Calculated properties

According to r²SCAN + T-matrix and Boltzmann transport, V on C's site in 4H-SiC (P63mc) (4H polytype, quasi-cubic (k) C site, charge +3, V relaxed off the site, like an interstitial beside a vacancy, no free-carrier scattering, 1e20 defects/cm³, 300 K, relaxation-time approximation) (remark: this method missed its lab check on dopants that give free carriers; the defect's scattering is probably a little low) has a frequency below which phonons contribute 50% of κ_L of 2.2 THz and a MFP at the 50% point of the phonon thermal conductivity accumulation function of 2200 nm.